| Crystal | Case | Theory | Shortest Lu–C bond length (central atom to ligand) [Å] | Largest Lu–C separation between centre and ligand [Å] | C-Lu-C bond angle (min.) [deg] | max. bond angle C-Lu-C [deg] |
|---|---|---|---|---|---|---|
| gaseous LuMe3⁺ | doublet, cation of: trimethyllutetium | ωB97X-D3(BJ) | 2.214 | 2.575 | 101 | 103 |